DFT results

wurtzite gallium nitride, interstitial Na atom (Naᵢ), charge +1, defect conc. 1E20 cm-3, w/o free-carrier scattering | PBEsol (partly with r2SCAN force constants) + T-matrix and Boltzmann transport (remark: the same calculation in r2SCAN missed its lab check on dopants that give free carriers; the defect's scattering is probably a little low) | lattice thermal conductivity perpendicular to the c axis at room temperature: 137 W/(m K) | c-axis lattice thermal conductivity κL at room temperature: 130 W/(m K)
m-hafnium oxide, Cr atom occupying a Hf lattice site (CrHf), charge state -1, 3 unpaired electrons, free-carrier scattering neglected, directionally averaged | r2SCAN + T-matrix and Boltzmann transport (remark: this method missed its lab check on dopants that give free carriers; the defect's scattering is probably a little low; leaves out scattering by the defect's spin or reorientation; the host's anharmonic force constants fit less well than usual) | phononic thermal conductivity at room temperature with 1 × 10¹⁷ defects per cubic centimeter: 13.0 W/(m K) | κ_lat(300 K) at a defect concentration of 1×10¹⁸ cm⁻³: 13.0 W/(m K) | lattice thermal conductivity at room temperature for a defect concentration of 1 × 10¹⁹ cm⁻³: 12.9 W/(m K) | phonon thermal conductivity at room temperature and a defect density of 1 × 10²⁰ cm⁻³: 11.8 W/(m K) | phononic thermal conductivity at room temperature with 1 × 10²¹ defects per cubic centimetre: 7.88 W/(m K)
zinc-blende GaSb in F-43m, Cl on Sb's site, charge +2, no free-carrier scattering, 1e20 defects/cm³ | r2SCAN + T-matrix and Boltzmann transport (remark: this method missed its lab check on dopants that give free carriers; rough, as an atom is too loosely held to be harmonic) | κ_lat at room temperature with the defects modeled as pure mass disorder: 28.6 W/(m K)
w-indium nitride, Ta atom occupying an In lattice site (TaIn), charge state +2, free-carrier scattering neglected, defect concentration 1 × 10²⁰ cm⁻³, directionally averaged | PBEsol (partly with r2SCAN force constants) + T-matrix and Boltzmann transport (remark: the same calculation in r2SCAN missed its lab check on dopants that give free carriers; the defect's scattering is probably a little low; from a small supercell, whose images affect the defect strongly; the host's gap nearly or wholly closes in this functional) | LTC at room temperature with a 20 nm boundary MFP: 10.0 W/(m K) | LTC at room temperature with a 100 nm boundary MFP: 23.3 W/(m K) | LTC at room temperature with a 1000 nm boundary MFP: 44.5 W/(m K)
zincite (zinc oxide), Br atom occupying an O lattice site (BrO), defects of charge +1, no scattering by free electrons or holes, mean over crystal directions | r2SCAN + T-matrix and Boltzmann transport (remark: this method missed its lab check on dopants that give free carriers; the defect's scattering is probably a little low) | phononic thermal conductivity at room temperature with 1 × 10¹⁷ defects per cubic centimeter: 48.0 W/(m K) | κ_lat(300 K) at a defect concentration of 1×10¹⁸ cm⁻³: 47.6 W/(m K) | lattice thermal conductivity at room temperature for a defect concentration of 1 × 10¹⁹ cm⁻³: 43.8 W/(m K) | phonon thermal conductivity at room temperature and a defect density of 1 × 10²⁰ cm⁻³: 30.1 W/(m K) | phononic thermal conductivity at room temperature with 1 × 10²¹ defects per cubic centimetre: 13.2 W/(m K)
ZnInGaO₄ (indium gallium zinc oxide) in R3m, Ir atom occupying an In lattice site (IrIn), ordered structure, neutral defect, directionally averaged | PBEsol (partly with r2SCAN force constants) + T-matrix and Boltzmann transport (remark: the same calculation in r2SCAN missed its lab check; the real, disordered material conducts heat much less well) | phononic thermal conductivity at room temperature with 1 × 10¹⁷ defects per cubic centimeter: 22.7 W/(m K) | κ_lat(300 K) at a defect concentration of 1×10¹⁸ cm⁻³: 22.7 W/(m K) | lattice thermal conductivity at room temperature for a defect concentration of 1 × 10¹⁹ cm⁻³: 22.6 W/(m K) | phonon thermal conductivity at room temperature and a defect density of 1 × 10²⁰ cm⁻³: 21.5 W/(m K) | phononic thermal conductivity at room temperature with 1 × 10²¹ defects per cubic centimetre: 16.0 W/(m K)
β-gallium oxide, Pb atom occupying a Ga lattice site (PbGa), octahedrally coordinated Ga site, q = +1, defect density 1e20 cm⁻³, without phonon-carrier scattering, orientation-averaged | r2SCAN + T-matrix and Boltzmann transport (remark: this method missed its lab check on dopants that give free carriers; the defect's scattering is probably a little low) | phonon thermal conductivity at room temperature with defect-induced force-constant changes but no mass difference: 17.1 W/(m K)
tetragonal germanium dioxide, C atom occupying an O lattice site (CO), q = -1, 1 unpaired spin, defect density 1e20 cm⁻³, without phonon-carrier scattering | r2SCAN + T-matrix and Boltzmann transport (remark: this method missed its lab check on dopants that give free carriers; the defect's scattering is probably a little low; leaves out scattering by the defect's spin or reorientation) | lattice thermal conductivity perpendicular to the c axis at room temperature: 41.0 W/(m K) | c-axis lattice thermal conductivity κL at room temperature: 64.8 W/(m K)
wurtzite beryllium oxide in P6₃mc, As atom occupying an O lattice site (AsO), neutral spin-1/2 defects at 1×10²⁰ cm⁻³, direction-averaged | r2SCAN + T-matrix and Boltzmann transport (remark: this method missed its lab check; leaves out scattering by the defect's spin or reorientation) | κ_lat at room temperature with the defects modeled as pure mass disorder: 182 W/(m K) | phonon thermal conductivity at room temperature with defect-induced force-constant changes but no mass difference: 134 W/(m K)
4H-silicon carbide, interstitial Cr atom (Crᵢ), 4H, defect charge +1, N_unpaired = 1, free carriers ignored, 1e20 cm^-3 defects, mean over all directions | r2SCAN + T-matrix and Boltzmann transport (remark: this method missed its lab check on dopants that give free carriers; the defect's scattering is probably a little low; leaves out scattering by the defect's spin or reorientation) | LTC at room temperature with the defect modelled as massless and altering only the interatomic force constants: 315 W/(m K)
ZnTe (zinc telluride) in F4̄3m, C atom occupying a Te lattice site (CTe), charge -2, defect conc. 1E20 cm-3, w/o free-carrier scattering | r2SCAN + T-matrix and Boltzmann transport (remark: this method missed its lab check on dopants that give free carriers) | κ_lat at room temperature with the defects modeled as pure mass disorder: 14.7 W/(m K)
rutile tin dioxide in P4₂/mnm, Se atom occupying an O lattice site (SeO), 1 x 10^20 uncharged defects per cm³, selenium relaxed away from the ideal site | PBEsol (partly with r2SCAN force constants) + T-matrix and Boltzmann transport (remark: the same calculation in r2SCAN missed its lab check) | lattice thermal conductivity perpendicular to the c axis at room temperature: 22.8 W/(m K) | c-axis lattice thermal conductivity κL at room temperature: 32.9 W/(m K)
zinc-blende GeSi, Co atom occupying a Ge lattice site (CoGe), ordered structure, neutral charge state with 1 unpaired electron, defect concentration 1×10²⁰ cm⁻³ | HSE06 (partly with r2SCAN force constants) + T-matrix and Boltzmann transport (remark: the same calculation in r2SCAN missed its lab check; leaves out scattering by the defect's spin or reorientation; rough, as its electronic state depends on the k-points; the real, disordered material conducts heat much less well) | κ_lat at room temperature with the defects modeled as pure mass disorder: 125 W/(m K) | phonon thermal conductivity at room temperature with defect-induced force-constant changes but no mass difference: 32.0 W/(m K)
cubic diamond (carbon), interstitial Fe atom (Feᵢ), charge +2, defect conc. 1E20 cm-3, w/o free-carrier scattering | PBEsol (partly with r2SCAN force constants) + T-matrix and Boltzmann transport (remark: the same calculation in r2SCAN missed its lab check on dopants that give free carriers; from a small supercell, whose images affect the defect strongly) | LTC at room temperature with the defect modelled as massless and altering only the interatomic force constants: 439 W/(m K)
diamond-cubic Ge in Fd-3m, Na on Ge's site, charge -3, Na relaxed off the site, like an interstitial beside a vacancy, no free-carrier scattering | r2SCAN + T-matrix and Boltzmann transport (remark: this method missed its lab check on dopants that give free carriers; rough, as it's largely extrapolated to long waves; rough, as an atom is too loosely held to be harmonic) | phononic thermal conductivity at room temperature with 1 × 10²¹ defects per cubic centimetre: 7.83 W/(m K)
β-silicon nitride, Rh atom occupying a Si lattice site (RhSi), defects of charge +1, no scattering by free electrons or holes, mean over crystal directions | r2SCAN + T-matrix and Boltzmann transport (remark: this method missed its lab check on dopants that give free carriers; the defect's scattering is probably a little low; may not be converged in the phonon mesh; this method makes the pure crystal's conductivity far too high) | phononic thermal conductivity at room temperature with 1 × 10¹⁷ defects per cubic centimeter: 203 W/(m K) | κ_lat(300 K) at a defect concentration of 1×10¹⁸ cm⁻³: 192 W/(m K) | lattice thermal conductivity at room temperature for a defect concentration of 1 × 10¹⁹ cm⁻³: 142 W/(m K) | phonon thermal conductivity at room temperature and a defect density of 1 × 10²⁰ cm⁻³: 62.8 W/(m K)
wurtzite aluminum nitride, W atom occupying an Al lattice site (WAl), q = +2, spin 1/2, defects at 1×10²⁶ m⁻³, phonon-electron scattering omitted, mean over crystal directions | r2SCAN + T-matrix and Boltzmann transport (remark: this method missed its lab check on dopants that give free carriers; the defect's scattering is probably a little low; leaves out scattering by the defect's spin or reorientation; the force constants are rough) | phonon thermal conductivity at room temperature with defect-induced force-constant changes but no mass difference: 149 W/(m K)
zinc-blende ZnSe, F atom occupying a Se lattice site (FSe), off-centre F configuration, q = +1, n_def = 1 × 10^20 cm^-3, phonon–electron scattering omitted | PBEsol (partly with r2SCAN force constants) + T-matrix and Boltzmann transport (remark: the same calculation in r2SCAN missed its lab check on dopants that give free carriers; rough, as a distortion around the defect is nearly unstable) | κ_lat at room temperature with the defects modeled as pure mass disorder: 16.9 W/(m K)
zinc-blende aluminum antimonide, Na atom occupying an Al lattice site (NaAl), charge -2, defect conc. 1E20 cm-3, w/o free-carrier scattering | r2SCAN + T-matrix and Boltzmann transport (remark: this method missed its lab check on dopants that give free carriers; the defect's scattering is probably a little low) | phonon thermal conductivity at room temperature with defect-induced force-constant changes but no mass difference: 17.0 W/(m K)
BN (boron nitride) in F4̄3m, interstitial Al atom (Alᵢ), charge +1, defect conc. 1E20 cm-3, w/o free-carrier scattering | HSE06 (partly with r2SCAN force constants) + T-matrix and Boltzmann transport (remark: the same calculation in r2SCAN missed its lab check on dopants that give free carriers; the defect's scattering is probably a little low; from a small supercell, whose images affect the defect strongly) | LTC at room temperature with a 20 nm boundary MFP: 48.1 W/(m K) | LTC at room temperature with a 100 nm boundary MFP: 95.8 W/(m K) | LTC at room temperature with a 1000 nm boundary MFP: 141 W/(m K)
cubic indium oxide, Ir atom occupying an In lattice site (IrIn), S₆-symmetry In site, charge +1, N↑ − N↓ = 1, free carriers not scattering phonons, 1e20 cm⁻³ defects | r2SCAN + T-matrix and Boltzmann transport (remark: this method missed its lab check on dopants that give free carriers; the defect's scattering is probably a little low; leaves out scattering by the defect's spin or reorientation) | phonon thermal conductivity at room temperature with defect-induced force-constant changes but no mass difference: 12.8 W/(m K)
zinc-blende BP in F-43m, interstitial Mo, neutral, 1e20 defects/cm³ | r2SCAN + T-matrix and Boltzmann transport (remark: this method missed its lab check; may not be converged in the phonon mesh; rough, as an atom is too loosely held to be harmonic) | LTC at room temperature with a 20 nm boundary MFP: 21.2 W/(m K) | LTC at room temperature with a 100 nm boundary MFP: 36.6 W/(m K) | LTC at room temperature with a 1000 nm boundary MFP: 47.0 W/(m K)
c-silicon, substitutional Se (SeSi), uncharged | HSE06 (partly with r2SCAN force constants) + T-matrix and Boltzmann transport (remark: the same calculation in r2SCAN missed its lab check; rough, as its electronic state depends on the k-points; the force constants are rough) | phononic thermal conductivity at room temperature with 1 × 10¹⁷ defects per cubic centimeter: 173 W/(m K) | κ_lat(300 K) at a defect concentration of 1×10¹⁸ cm⁻³: 167 W/(m K) | lattice thermal conductivity at room temperature for a defect concentration of 1 × 10¹⁹ cm⁻³: 134 W/(m K) | phonon thermal conductivity at room temperature and a defect density of 1 × 10²⁰ cm⁻³: 69.9 W/(m K)
α-alumina in R3̄c, interstitial Co atom (Coᵢ), charge state +1, 2 unpaired electrons, free-carrier scattering neglected, defect concentration 1 × 10²⁰ cm⁻³, directionally averaged | HSE06 (partly with r2SCAN force constants) + T-matrix and Boltzmann transport (remark: the same calculation in r2SCAN missed its lab check on dopants that give free carriers; the defect's scattering is probably a little low; leaves out scattering by the defect's spin or reorientation) | LTC at room temperature with the defect modelled as massless and altering only the interatomic force constants: 31.2 W/(m K)
cubic aluminum phosphide, interstitial B atom (Bᵢ), charge state +1, free-carrier scattering neglected | r2SCAN + T-matrix and Boltzmann transport (remark: this method missed its lab check on dopants that give free carriers; the defect's scattering is probably a little low) | phononic thermal conductivity at room temperature with 1 × 10¹⁷ defects per cubic centimeter: 105 W/(m K) | κ_lat(300 K) at a defect concentration of 1×10¹⁸ cm⁻³: 103 W/(m K) | lattice thermal conductivity at room temperature for a defect concentration of 1 × 10¹⁹ cm⁻³: 87.0 W/(m K) | phonon thermal conductivity at room temperature and a defect density of 1 × 10²⁰ cm⁻³: 47.3 W/(m K) | phononic thermal conductivity at room temperature with 1 × 10²¹ defects per cubic centimetre: 17.0 W/(m K)